Formula & System & Theory & Result \\
\hline
polar Pca2₁ phase of Hf0.5Zr0.5O2 with 12.5 cat.% La and 6.25 cat.% Mo & stress-free, Hf13Zr13La4Mo2O64 SQS supercell, one configuration & r2SCAN+rVV10 & average Born effective charge of La 4.36 e; average Born effective charge of Hf 5.30 e; average Born effective charge of Zr 5.36 e; average Born effective charge of Mo 6.08 e; average Born effective charge of O -2.63 e \\
monoclinic (P21/c) Hf0.25Zr0.75O2 with La on 12.5% of the cation sites and compensating vacancies on 3.12% of the O sites & stress-free, one quasi-random Zr21Hf7La4O62 cell & r2SCAN+rVV10 & average Born effective charge of La 4.29 e; average Born effective charge of Zr 5.21 e; average Born effective charge of Hf 5.20 e; average Born effective charge of O -2.63 e \\